## Al5As2Sb3 (space group I-4m2)
PET-OMAD-S+D3(BJ) (machine-learned potential) results
V/N: 25.7 Å³/atom

## Fe2RuZn3 (space group P4/mmm), in the unit cell of Fe2RuAl3
SevenNet-l3i5 (machine-learned potential) results
lowest ω_opt(Γ) (< 0 if imaginary): 109.3 1/cm